Calculated properties

- Ru_i diffusion along the Σ3 (112)[1-10] symmetric tilt boundary in RuAl (CsCl type): DFT-r2SCAN (remark: not checked against measurements; the defect's lowest form includes an antisite, and might come apart) segregation energy relative to the same defect in bulk RuAl (negative = favourable) -0.89 eV